| Compound | Space group | Theory | Remark | Shear modulus (VRH average) [GPa] | VRH-averaged elastic modulus E [GPa] | Second-order elastic constant C11 [GPa] | Second-order elastic constant C12 [GPa] | Second-order elastic constant C13 [GPa] | Second-order elastic constant C33 [GPa] |
|---|---|---|---|---|---|---|---|---|---|
| Al3Ga2N4As | R3m, no. 160 | SevenNet-l3i5 (machine-learned potential) | doubtful: it relaxed to a cell whose proportions differ from the given one's by over 8% | 46.91 | 125.0 | 233.0 | 85.82 | 75.28 | 190.5 |